DFT results

Crystal; Symmetry; Case; Theory; Remark; ΔEf [eV]
Ba4 Ni1 O6; R-3c; Li_i^{0} defect, 44-atom cell, from the pure elements; r2SCAN+rVV10; doubtful: it includes the strain energy of another functional's geometry; -0.82